formula  space group  functional  net magnetic moment [μB/atom]
Fe2OsAl intermetallic  Imma  r²SCAN  1.47